{"formula": "Fr2RbBiH2F4", "sg": "#139", "xc": "HSE12", "remark": "doubtful: the cell and its end members may not have kept one structure", "energy relative to the composition-weighted average of Fr2RbBiF6 and Fr2RbBiH6 in their Fm-3m forms [meV/atom]": 31.44}
{"formula": "Fr2RbBiH3F3", "sg": "#42", "xc": "LAK", "remark": "doubtful: it includes the strain energy of another functional's geometry", "energy relative to the composition-weighted average of Fr2RbBiF6 and Fr2RbBiH6 in their Fm-3m forms [meV/atom]": 4.681}
{"formula": "Fr2RbBiH5F", "sg": "#107", "xc": "LAK", "remark": "doubtful: it includes the strain energy of another functional's geometry", "energy relative to the composition-weighted average of Fr2RbBiF6 and Fr2RbBiH6 in their Fm-3m forms [meV/atom]": -12.53}